Calculated properties

formula & system & method & remark & result \\
\hline
pristine Ru(0001) & reaction [C5H14NSi]* + Hf(NMe2)4 → NMe2* + [C5H14NSi]Hf(NMe2)3* (Hf(NMe2)4 = tetrakis(dimethylamido)hafnium) at a full inhibitor layer of (dimethylamino)trimethylsilane (bound by SiMe3(NMe2) → SiC5H14N* + ½ H2; 1.9 per nm²), 1.57 nm² cell, gas at 10 Pa & transition-state theory on r²SCAN+rVV10 & not checked against measurements; from a constrained structure, not a true saddle; the product can fall back, so it assumes a further step that takes 1 s; with estimated vibrations & lg(r$_{net}$ / s⁻¹) per site, competing pathways excluded, T = 150 °C -21.3; lg(r$_{net}$ / s⁻¹) per site, competing pathways excluded, T = 250 °C -20.0; lg(r$_{net}$ / s⁻¹) per site, competing pathways excluded, T = 350 °C -20.0 \\
reconstructed hydroxylated hexagonal La$_2$O$_3$(0001) (OH-terminated) with 0.8 OH/nm² replaced by Cl & 1.20 nm² cell & RPBE//r²SCAN+rVV10 & - & surface-modification-induced change in vacuum level relative to the electrostatic potential at the slab center 0.27 eV \\
gas-phase ion-pair formation e⁻ + SiH2(vinyl) → SiH2⁻ + C2H3⁺ + e⁻ & - & r²SCAN-D4//ωB97X-D3(BJ) & not checked against measurements & thermochemical reaction threshold ΔE(0 K) 10.75 eV \\
two-atom system of uncharged Hf and Pb in free space & lowest electronic state found, head-on collision, by centre-of-mass energy & scalar-relativistic ωB97M-V & not checked against measurements; lacks spin-orbit coupling, which matters here & minimum interatomic separation R$_{min}$ in a collision at 1 eV 2.146 angstrom; minimum interatomic separation R$_{min}$ in a collision at 3 eV 2.034 angstrom; minimum interatomic separation R$_{min}$ in a collision at 10 eV 1.828 angstrom; minimum interatomic separation R$_{min}$ in a collision at 30 eV 1.584 angstrom; minimum interatomic separation R$_{min}$ in a collision at 100 eV 1.287 angstrom \\
a-SiO$_2$ slab with 4.1 surface OH per nm² & reaction O-[C4H12NSi]* + HfCp(NMe2)3 → O-Hf(C5H5)(NMe2)2* + [C4H12NSi]NMe2 (HfCp(NMe2)3 = (cyclopentadienyl)tris(dimethylamido)hafnium) at a full inhibitor layer of bis(dimethylamino)dimethylsilane (bound by SiMe2(NMe2)2 + H* → SiC4H12N* + C2H7N; 2.1 per nm²), 1.45 nm² cell, gas at 10 Pa & transition-state theory on r²SCAN+rVV10 & not checked against measurements; an unconfirmed saddle; one patch of a glass that a learned potential made; the slab has a lower form; with estimated vibrations & lg(r$_{net}$ / s⁻¹) per site, competing pathways excluded, T = 150 °C -26.9; lg(r$_{net}$ / s⁻¹) per site, competing pathways excluded, T = 250 °C -22.8; lg(r$_{net}$ / s⁻¹) per site, competing pathways excluded, T = 350 °C -20.0 \\
the aqueous reaction HF + In(OH)2(OInF2(H2O))(H2O) → InF3(H2O) + In(OH)3(H2O) & undissociated molecules at 1 mol/L in pure water, no explicit solvent & ωB97M-V/C-PCM//B3LYP-D4 & checked against only a few measurements & ΔG of reaction (25 °C) 17.5 kJ mol⁻¹ \\
amorphous InGaZnO$_4$ with an areal OH density of 6.9 groups/nm² & reaction O-H* + O-W(NtBu)2(NMe2)* → (O)2W(NtBu)2* + HNMe2 (later ligand exchange; following O-H* + W(NtBu)2(NMe2)2 → O-W(NtBu)2(NMe2)* + HNMe2; the grafted W is bonded to one O and one OH of the surface), 1.16 nm² cell & r²SCAN+rVV10 & not checked against measurements; one patch of a glass that a learned potential made & energy change of reaction, final state = separated products 0.32 eV; reaction energy to the adsorbed products, before desorption 0.56 eV \\
2×1-reconstructed Si(100) with both atoms of each dimer terminated by one H apiece & reaction Si-H* + PH2(tBu) → Si-PH(tBu)* + H2 (PH2(tBu) = (tert-butyl)phosphine), 1.18 nm² cell & rev-vdW-DF2//r²SCAN+rVV10 & not checked against measurements; the gaseous product is hardly bound there & reaction energy to the adsorbed products, relative to the separated reactants -0.07 eV \\
AlF$_2$I* -> AlFI* + F* on γ-TiAl(110) with Al termination & - & r²SCAN+rVV10//rev-vdW-DF2 & the same calculation in rev-vdW-DF2 missed its lab check; the slab's lower magnetic state isn't used & reaction barrier measured from the adsorbed reactant 0.77 eV; transition-state level on the energy profile, with the gas-phase reactant as zero -1.77 eV \\
intermediate in the aqueous cleavage of the B-O bond of B(OH)F-OSi(OH)3 (a cluster model of borosilicate glass) by HF2⁻ & 3 further explicit waters, etchant at 1 mol/L, associative path; at this point: adduct & B3LYP-D4/C-PCM & - & distance between the central B and the leaving O 1.437 angstrom \\
CH$_3$N(CH$_2$)CH$_3$* → CH$_3$N(CH)CH$_3$* + H* on Co(0001) & - & RPBE//rev-vdW-DF2 & not checked against measurements & ΔE of reaction with adsorbates at infinite separation 0.02 eV \\
sinoite (Si$_2$N$_2$O) & F$_{\mathrm{O}}$–V$_{\mathrm{N}}$ pair, charge +1, spin 1/2, about C1 symmetry, nucleus: Si with 2 N at 1.72 to 1.73 Å, 2.65 Å from the atom with the most spin & DD-PBE0 on HSE06 geometries & this charge is never the stable one; the isotropic part lacks core polarization & isotropic HFCC of ²⁹Si 118 MHz; anisotropic ²⁹Si hyperfine constant b (A∥ = a + 2b) -21.5 MHz \\
wurtzite CoO(0001) with 5.7 bridging OH per nm² (a model of cobalt's native oxide) & MoCl5 adsorbed on a full inhibitor layer of butanethiol (bound by BuSH + OH* → C4H9S* + H2O; 5.7 per nm²), less one molecule per cell,, 1.40 nm² cell, gas at 10 Pa & transition-state theory on r²SCAN+rVV10 & not checked against measurements; it binds more strongly between the inhibitors; its electronic state is in doubt; rates may be too high at low temperature; the adsorbed precursor has a lower state, perhaps behind a barrier; the adsorbed precursor is ionized, so this holds only at about one per cell; with estimated vibrations & base-10 logarithm of the equilibrium fractional coverage of the intact adsorbate at 400 °C, without reactions -5.3 \\
Cu substituting for Al at the coincidence interface of Al-terminated θ-CuAl2(001) with TiN(001) & one antisite atom per 0.72 nm², matched at 1:4 surface cells, rotated by 0°, TiN strained by 0.3% and 0.3% & r2SCAN & not checked against measurements; an idealized interface, with no sites tried inside the TiN & free-surface segregation energy in CuAl$_2$, antisite on the CuAl$_2$ fracture surface, referenced to a bulk substitutional site (negative if bound) -0.21 eV \\
adsorption structure of SiH$_2$Cl$_2$ on bare, non-hydroxylated m-ZrO$_2$($\bar{1}$11) & coverage 0.75 per nm², intact & HSE06-D3//r²SCAN+rVV10 & not checked against measurements; at best metastable, as a reacted form is lower in r2SCAN+rVV10 & binding energy to the surface (negative if bound) -1.76 eV \\
aqueous cleavage of the Ti-N bond of Ti(OH)3-NHTi(OH)3 (a cluster model of the oxidised surface of a nitride of Ti) by NH2OH (by its O) & 3 further explicit waters, etchant at 1 mol/L, a path on which the metal first binds the new group & B3LYP-D4/C-PCM & this method missed its lab check; rough, as its top isn't a saddle; the metal has fewer neighbors than in many solids, so may react far more easily than its film; the metal may hold too few waters; ωB97M-V's barriers on metals are below measured ones; forms with a further bridge, which can be much lower, were left out & Gibbs free energy increase at 25 °C between the two points that define the ωB97M-V barrier 36.6 kJ mol⁻¹ \\